Calculated properties

According to r2SCAN+U, tetragonal SnCrGaO6 [P42nm] (for T = 300 K) has an ω at 50% κph accumulation (100 nm grains) of 106 1/cm and an ω at 90% κph accumulation (100 nm grains) of 263 1/cm.

According to r2SCAN+U, fresnoite-type V3Rb2O8 (for T = 300 K) has an ω at 50% κph accumulation (100 nm grains) of 156 1/cm and an ω at 90% κph accumulation (100 nm grains) of 375 1/cm.

At the r2SCAN+rVV10 level, monoclinic SnPtSe4 [P2/m] (for T = 300 K) shows an ω at 50% κph accumulation (100 nm grains) of 67 1/cm and an ω at 90% κph accumulation (100 nm grains) of 119 1/cm.

According to r2SCAN+rVV10, o'-diphosphorus pentoxide [Pnma] (for T = 300 K) has an ω at 50% κph accumulation (100 nm grains) of 126 1/cm and an ω at 90% κph accumulation (100 nm grains) of 405 1/cm.

At the DFT (r2SCAN) level, monoclinic Cu5LaBa2S6 [C2/m] (for T = 300 K) shows an ω at 50% κph accumulation (100 nm grains) of 39 1/cm and an ω at 90% κph accumulation (100 nm grains) of 108 1/cm.

At the r2SCAN+U level, tetragonal VInMgO4 [P4122] (for T = 600 K) shows an ω at 50% κph accumulation (100 nm grains) of 85 1/cm and an ω at 90% κph accumulation (100 nm grains) of 236 1/cm.

At the DFT (r2SCAN) level, orthorhombic RuGaSr4O8 [Cmmm] (for T = 300 K) shows an ω at 50% κph accumulation (100 nm grains) of 83 1/cm and an ω at 90% κph accumulation (100 nm grains) of 311 1/cm.

According to r2SCAN+U, tetragonal SnCrBiO6 [P42nm] (for T = 600 K) has an ω at 50% κph accumulation (100 nm grains) of 87 1/cm and an ω at 90% κph accumulation (100 nm grains) of 225 1/cm.

According to r2SCAN+rVV10, trigonal SnMgTe2 [P3m1] (for T = 300 K) has an ω at 50% κph accumulation (100 nm grains) of 38 1/cm and an ω at 90% κph accumulation (100 nm grains) of 73 1/cm.

At the DFT (r2SCAN) level, Sr2MgPtO6 [R-3] (at 300 K) shows an ω at 50% κph accumulation (100 nm grains) of 86 1/cm and an ω at 90% κph accumulation (100 nm grains) of 370 1/cm.

At the DFT (r2SCAN) level, SrRuOsO6 [P312] (at 300 K) shows an ω at 50% κph accumulation (100 nm grains) of 69 1/cm and an ω at 90% κph accumulation (100 nm grains) of 200 1/cm.

According to r2SCAN+U, monoclinic FeBiLaCaO6 [Pc] (for T = 300 K) has an ω at 50% κph accumulation (100 nm grains) of 52 1/cm and an ω at 90% κph accumulation (100 nm grains) of 312 1/cm.

At the r2SCAN+rVV10 level, rhombohedral Ba2TeS [R-3m] (for T = 300 K) shows an ω at 50% κph accumulation (100 nm grains) of 53 1/cm and an ω at 90% κph accumulation (100 nm grains) of 92 1/cm.

At the r2SCAN+rVV10 level, tetragonal BiYOS2 [P4/nmm] (for T = 600 K) shows an ω at 50% κph accumulation (100 nm grains) of 97 1/cm and an ω at 90% κph accumulation (100 nm grains) of 430 1/cm.

At the DFT (r2SCAN) level, tetragonal GaCo2Nb2Sb [I-42d] (for T = 600 K) shows an ω at 50% κph accumulation (100 nm grains) of 107 1/cm and an ω at 90% κph accumulation (100 nm grains) of 194 1/cm.

At the r2SCAN+U+rVV10 level, orthorhombic molybdenum(V) oxide [Pmmn] (for T = 300 K) shows an ω at 50% κph accumulation (100 nm grains) of 107 1/cm and an ω at 90% κph accumulation (100 nm grains) of 517 1/cm.